First-principles data

With rev-vdW-DF2//r²SCAN+rVV10, we obtain for the reaction O-H* + MoCl5 → O-MoCl4* + HCl on non-crystalline HfO2 with 6.7 surface OH groups per square nanometer (1.19 nm² cell) (remark: not checked against measurements; one patch of a glass that a learned potential made) a reaction energy (from the separated reactants to the separated products, with the surface annealed) of -1.84 eV.